elementary step CHCHC* → CHC* + CH* on Ir(211) at an O precoverage of 5.5 nm⁻², 1.09 nm² of surface per periodic cell by rev-vdW-DF2 → stretched C–C distance of the dissociating bond in the transition state 2.06 Å, absolute value of the transition-state imaginary frequency, frozen slab 340 cm^-1, q$_{ads}$(TS), net Bader charge -0.53 e, ZPE difference between transition state and initial state -0.08 eV
CCHCHCHC* → CHCHCHC* + C* on Pt(111) by rev-vdW-DF2 (remark: the barrier may be too low, as DFT didn't follow the whole path) → stretched C–C distance of the dissociating bond in the transition state 2.22 Å, absolute value of the transition-state imaginary frequency, frozen slab 176 cm^-1, q$_{ads}$(TS), net Bader charge -0.39 e, ZPE difference between transition state and initial state -0.05 eV
reaction cyclo[C(CH)CCCHCH]* → CHCCHCHCC* on Al-terminated D023-ZrAl3(110) by rev-vdW-DF2 → stretched C–C distance of the dissociating bond in the transition state 2.22 Å, absolute value of the transition-state imaginary frequency, frozen slab 226 cm^-1, q$_{ads}$(TS), net Bader charge -3.76 e, ZPE difference between transition state and initial state -0.10 eV
reaction CH$_{3}$CH* → CH$_{3}$* + CH* on Al/Cu-terminated θ-CuAl$_{2}$(101) by rev-vdW-DF2 (remark: the surface itself rearranges) → stretched C–C distance of the dissociating bond in the transition state 2.26 Å, absolute value of the transition-state imaginary frequency, frozen slab 319 cm^-1, q$_{ads}$(TS), net Bader charge -1.47 e, ZPE difference between transition state and initial state -0.07 eV